Crystal	System	Method	Remark	Result
clean (001) face of TiSi2 in the C54 structure	O atom (bonded to H and O) of intact adsorbed H2O2, adsorbate coverage of 0.64 per nm²	r²SCAN ΔSCF on r²SCAN+rVV10 geometries	not checked against measurements; the thin slab distorts; the surface is metastable, as it has a lower form; at best metastable, as a reacted form is lower	shift in oxygen 1s binding energy from that of oxygen bonded to hydrogen and oxygen in H2O2 vapour, once the work function of the surface without the adsorbate is added -5.73 eV; initial-state part of the O 1s shift (relative to O bonded to H and O in gaseous H2O2, after adding the adsorbate-free surface's work function) 0.25 eV; final-state (screening) part of the O 1s shift (relative to O bonded to H and O in gaseous H2O2, after adding the adsorbate-free surface's work function) -5.98 eV
amorphous In-Ga-Zn-O (In:Ga:Zn = 1:1:4)	O atom (neighbours Zn at 1.93 Å (which has 2 O), Zn at 2.05 Å (4 O), In at 2.14 Å (5 O), In at 2.15 Å (5 O); 3.14 Å from the defect) at an O vacancy (charge 0; the missing O was bonded to 1 In and 3 Zn; nearest metals Zn at 1.5 Å, Zn at 1.7 Å, Zn at 1.8 Å, In at 2.3 Å and Zn at 3.3 Å)	r²SCAN ΔSCF	not checked against measurements; a learned potential made the glass	XPS chemical shift ΔEb of the O 1s level relative to its mean in the defect-free film 0.05 eV
anatase TiO2	nearest-neighbor Al_Ti–H_i pair, charge 0, atom: O with 2 Ti at 1.90 to 1.91 Å and 1 Al at 1.91 Å, 1.9 Å from the defect	HSE06 ΔSCF on r²SCAN geometries	such values missed their lab check	ΔBE(O 1s) vs. defect-free bulk -0.10 eV
orthorhombic-phase Hf0.5Zr0.5O2 with TiN(111) top and bottom electrodes and 5.6 O atoms added per nm²	O atom (bonded to 1 B at 1.49 Å, 3 Hf at 2.17 to 2.27 Å and 1 Zr at 2.65 Å; bonded to the added B; 2.6 Å into the orthorhombic Hf0.5Zr0.5O2 from the electrode's outer plane that the polarization points towards) at interstitial B (1.6 Å into the orthorhombic Hf0.5Zr0.5O2 from the electrode's outer plane that the polarization points towards) in a stack	PBEsol ΔSCF on r²SCAN geometries	atoms' shifts narrowly missed their lab check; one small model of the interface; the oxide has a head-to-head domain wall; includes a wider rearrangement of the stack; atoms move off their sites; a final state screened by an electron from the metal, up to 1 eV under the poorly screened one; the shift's zero is unsure by a few tenths of an eV	core-level O 1s binding-energy shift (relative to the mean line 3 to 5.5 Å from the metal in the orthorhombic Hf0.5Zr0.5O2 without the defect) 0.43 eV; initial-state part of the O 1s shift (relative to the mean line 3 to 5.5 Å from the metal in the orthorhombic Hf0.5Zr0.5O2 without the defect) 0.64 eV; final-state (screening) part of the O 1s shift (relative to the mean line 3 to 5.5 Å from the metal in the orthorhombic Hf0.5Zr0.5O2 without the defect) -0.21 eV